InBNSb (P3m1) by DFT (PBEsol) -> density of states within about 0.2 eV of the Fermi level 0.132 states/eV per atom
As1 P1 Pb1 Si1 (No. 160), pressure: 8 GPa by DFT (LDA) (remark: doubtful) -> density of states within about 0.2 eV of the Fermi level 0.272 states/eV per atom
Hg1 Li1 Mg1 Nd1 (No. 216) by MS2 (remark: not the ground state) -> density of states within about 0.2 eV of the Fermi level 2.085 states/eV per atom, mean Fermi velocity 1.303 10⁵ m/s, spin polarisation near the Fermi level 46.67 %, largest spin moment on one atom 3.152 μB
Ge2 Lu1 Mg1 Sc1 (No. 65) by DFT (r2SCAN) -> density of states within about 0.2 eV of the Fermi level 0.252 states/eV per atom